With PBEsol, we obtain for the (010) surface plane of LaO₂ (lanthanum oxide) [Amm2] (3.7 Å thick film) an E_surf of 0.78 J m⁻².
Calculations on the (110) surface plane of InNiSb (indium nickel antimonide) [F4̄3m] (8.7 Å thick film) with SG4 (remark: doubtful: it includes the strain energy of another functional's geometry) yield an E_surf of 0.79 J m⁻².